Calculated properties

Crystal & Symmetry & Case & Theory & Volume [Å³/atom] \\
\hline
titanium vanadium ruthenium nitride TiV$_{2}$RuN$_{2}$ & Imm2, #44 & - & r²SCAN & 10.9 \\
Ti$_{4}$Cr intermetallic & I4/m, #87 & biaxial ε$_{∥}$ = -1.5%, (001) plane & GGA-PBEsol & 15.1 \\
calcium scandium hafnium oxide CaSc$_{2}$HfO$_{6}$ & R$\bar{3}$, #148 & - & GGA-PBEsol & 13.8 \\
magnesium zinc indium selenide MgZn$_{2}$In$_{2}$Se$_{6}$ & P1, #1 & - & PET-OMat-S+D3(BJ) (machine-learned potential) & 25.9 \\
Al$_{2}$PAs & R3m, #160 & - & DFT-LDA & 21.4 \\
niobium molybdenum ruthenium nitride NbMo$_{2}$RuN$_{4}$ & P3m1, #156 & - & SOGGA & 9.9 \\
TaRuFeZn & F-43m & - & r²SCAN & 13.8 \\
RbCuSe & P-6m2 & - & GGA-PBEsol & 25.2 \\
Tl2SbBi & I-42d & - & GGA-PBEsol & 38.5 \\
scandium aluminum silicide ScAl$_{2}$Si & Cmcm, #63 & - & SCAN & 16.9 \\
cadmium mercury zinc sulfide Cd$_{2}$Hg$_{2}$ZnS$_{5}$ & I$\bar{4}$m2, #119 & - & PBEsol0 & 23.6 \\
Al6As5Sb & P-4m2 & - & r2SCAN+D3(BJ)-ATM & 23.6 \\